Simulation summary

triclinic AuCu2In4 (P-1, No. 2)
functional: r²SCAN
volume per atom: 20.1 Å3/atom

delta-molybdenum mononitride (P6_3mc, No. 186), La dopant on a Mo site (LaMo) (site 1 of 2), site fraction 1/16
functional: rev-vdW-DF2
density of states within about 0.4 eV of the Fermi energy: 0.436 states/eV per atom

monoclinic Ba2ZnBi2 (C2/c, No. 15), S dopant on a Bi site (SBi), site fraction 1/12
functional: LDA
substitutional energy: -1.23 eV

monoclinic KLiZnTe2 (C2/m, No. 12), (100) face, t_film = 18.0 Å
functional: SevenNet-l3i5+D3(BJ) (machine-learned potential)
surface energy: 0.43 J m⁻²

orthorhombic Sr2SnSe4 (Ama2, No. 40), Bi dopant on a Se site (BiSe) (4-fold site), site fraction 1/16
functional: r2SCAN+D3(BJ)-ATM
net spin magnetization integrated over the cell: 1 μ_B
highest spin moment of any atom: 0.344 μ_B

Hf4MoC3N2 (R-3m), neutral Hf vacancy (site 1 of 2), 30-atom cell
functional: PBEsol
density of states within about 0.4 eV of the Fermi energy: 0.232 states/eV per atom

tetragonal YNi4Sb2 (P4_2/mnm, No. 136), neutral Sb vacancy (VSb), 28-atom supercell
functional: HSE06
density of states within about 0.4 eV of the Fermi energy: 0.491 states/eV per atom

trigonal Y2Pd6Sb3 (P31m, No. 157), Sn dopant on a Sb site (SnSb), site fraction 1/9
functional: BLYP
remark: doubtful: it includes the strain energy of another functional's geometry
substitutional energy: 0.12 eV